First-principles data

diamond cubic elemental silicon, substitutional vanadium dopant | DD-RSH-CAM (remark: not converged with the cell's size; this method missed its lab check on levels) | emission width at 300 K (electron capture at charge 0): 0.24 eV
Co at the Σ5 (210)[001] symmetric tilt grain boundary of Ir (fcc), 1.21 solute atoms/nm² | GGA-PBEsol (remark: the same calculation in r2SCAN missed its lab check) | segregation energy from its most stable site in bulk Ir (negative if bound) (most stable site): -0.21 eV
cod adsorbed on Ru(0001), cod: 1,5-cyclooctadiene | detailed balance with unit sticking on rev-vdW-DF2 (remark: this method missed its lab check on binding energies) | log10 of the desorption rate constant in s⁻¹ (200 °C): -7.3 | log10 of the desorption rate constant in s⁻¹ (300 °C): -2.7 | log10 of the desorption rate constant in s⁻¹ (400 °C): 0.5
methylated a-SiO$_{2}$ representing SiOCH, with surface densities of 2.8 nm⁻² for Si-CH$_{3}$ and 1.4 nm⁻² for OH, reaction O-H* + BuCHCH2 → O-(BuCHCH2·H)* (BuCHCH2 = 1-hexene), A = 1.45 nm² per cell | rev-vdW-DF2//r²SCAN+rVV10 (remark: not checked against measurements; one patch of a glass that a learned potential made; the slab may have a lower form) | reaction energy (from the separated reactants to the adsorbed products): -1.04 eV
amorphous In-Ga-Zn-O (In:Ga:Zn = 1:3:2), O atom (bonded to 2 Ga and 1 Zn; 3.71 Å from the defect) at interstitial H (charge -1; as H on metal; nearest metals Zn at 1.6 Å, Ga at 1.8 Å, Zn at 2.8 Å, Zn at 2.9 Å and Ga at 2.9 Å) | HSE06 on r²SCAN geometries (remark: such values missed their lab check; a learned potential made the glass; usually not the lowest form at this charge) | quadrupole coupling C_Q of ¹⁷O: 6.06 MHz
reactant complex of the gas-phase abstraction CuCl + SiCl3 → Cu + SiCl4, 2S+1 = 2 | PBE0-D3(BJ)//ωB97X-D3(BJ) (remark: not checked against measurements) | enthalpy at 298 K relative to the separated reactants: -127.5 kJ/mol
hydroxylated anatase TiO2(001), with 4.7 terminal OH per nm², reaction OH* + EtSH → SEt* + H2O (surface group's replacement), 1.28 nm² cell | RPBE//r²SCAN+rVV10 (remark: not checked against measurements; the barrier may be largely the molecule's release from another site) | activation barrier (from the adsorbed state): 1.03 eV | transition-state energy (relative to the separated reactants): 1.26 eV | reverse barrier (from the adsorbed products): 0.23 eV | overall barrier (largest rise from any state to a later one, desorption included): 1.26 eV
reaction MoCp(CO)2(NO)(g) + 11 N2O(g) → Mo(s) + 7 CO2(g) + 5/2 H2(g) + 23/2 N2(g) | CCSD(T) with measured sublimation enthalpies | reaction enthalpy at 298 K: -36.01 eV
cubic aluminium [Fm$\bar{3}$m], shear plane (001), shear direction [110], remaining stresses zero | r²SCAN | shear modulus (at small strain): 48 GPa
the reaction HBr* → Br* + H* on Si-terminated C54-TiSi2(111) precovered with 8.8 Br per nm², 1.36 nm² cell | harmonic transition-state theory on rev-vdW-DF2 (remark: this method missed its lab check on clean surfaces' barriers; the surface itself rearranges; an adsorbed state may be short-lived; the layer has a lower arrangement that the search missed; the layer rearranges into a higher form than its reference, and a lower one may exist; the search may have missed a lower arrangement of the layer; may include a further rebuilding of the surface; the layer is metastable) | log10 of the forward rate constant in s⁻¹ (200 °C): 3.7 | log10 of the forward rate constant in s⁻¹ (300 °C): 5.2 | log10 of the forward rate constant in s⁻¹ (400 °C): 6.3
an isolated pair of neutral Pd and In atoms, lowest electronic state found, classical scattering by the repulsive part of the potential, by centre-of-mass energy | scalar-relativistic ωB97M-V (remark: not checked against measurements) | momentum-transfer cross section (at 100 eV): 5.33 Å² | momentum-transfer cross section (at 300 eV): 3.43 Å² | momentum-transfer cross section (at 1000 eV): 1.91 Å² | momentum-transfer cross section (at 3000 eV): 1.05 Å²
HF adsorbed on hydroxylated α-Al2O3(0001), with 15.3 bridging OH per nm², coverage 0.73 per nm², intact | r²SCAN+rVV10 | net Bader charge on the adsorbate: -0.08 e | vacuum level shift on adsorption: 0.50 eV
gas-phase reaction BH2(NEt2) → BH2 + NEt2 | a collision-limit estimate on ωB97M-V//PBE0-D3(BJ) (remark: not checked against measurements) | log10 of an upper bound on the high-pressure rate constant in s⁻¹ (200 °C): -41.6 | log10 of an upper bound on the high-pressure rate constant in s⁻¹ (300 °C): -31.0 | log10 of an upper bound on the high-pressure rate constant in s⁻¹ (400 °C): -23.5
cubic yttrium sesquioxide [Ia$\bar{3}$], oxygen–yttrium divacancy (VO–VY), lowest-energy configuration for each charge state | DD-r²SCAN (remark: not checked against measurements) | relaxation volume (charge -1, Fermi level at the valence band top): 7.1 Å³ | relaxation volume (charge -1, Fermi level at the conduction band bottom): 2.4 Å³ | slope of the formation energy with tensile biaxial strain in the (001) plane (charge -1, Fermi level at the valence band top, minimum over orientations): -95 meV/% | slope of the formation energy with tensile biaxial strain in the (001) plane (charge -1, Fermi level at the valence band top, maximum over orientations): -52 meV/% | slope of the formation energy with tensile strain under uniaxial stress along [110] (charge -1, Fermi level at the valence band top, minimum over orientations): -75 meV/% | slope of the formation energy with tensile strain under uniaxial stress along [110] (charge -1, Fermi level at the valence band top, maximum over orientations): 33 meV/%
bare W(110) surface, reaction aniline → NHPh* + H* (by N-H scission), A = 1.13 nm² per cell | r²SCAN+rVV10 (remark: this method missed its lab check on barriers) | activation barrier (from the adsorbed state): 0.92 eV | transition-state energy (relative to the separated reactants): -2.77 eV
scission of surface-bound Rh(CO)$_{2}$ into surface-bound Rh(CO) and CO on the Al/Rh termination of RhAl(110) | RPBE//rev-vdW-DF2 (remark: this method puts whole depositions too far uphill) | reaction energy (each species adsorbed separately): 0.16 eV